First-principles data

initially bare diamond(100), with symmetric dimers (2×1), then modified (added F: 7.9 per nm²), recoil ejection of F from the surface, momentum imparted along the outward normal to the topmost atom, F, held to the surface by 1 F-C bond, 1.01 nm² surface cell at 0 K / r2SCAN molecular dynamics (remark: not checked against measurements) / estimated outward translational energy of the desorbed F atom after a recoil of 5.645 eV 0.05 eV / estimated outward translational energy of the desorbed F atom after a recoil of 5.956 eV 0.38 eV / estimated outward translational energy of the desorbed F atom after a recoil of 7.314 eV 1.77 eV
rearranged form of amorphous HfO2 with F, recoil ejection of F from the surface, kick along the outward normal to the F atom, which has 2 F-Hf bonds to the surface and lies 1.66 Å below the highest atom, 1.19 nm² cell at 0 K / r2SCAN molecular dynamics (remark: not checked against measurements; a learned potential made the glass) / estimated outward translational energy of the desorbed F atom after a recoil of 10.02 eV 0.26 eV / estimated outward translational energy of the desorbed F atom after a recoil of 10.84 eV 1.42 eV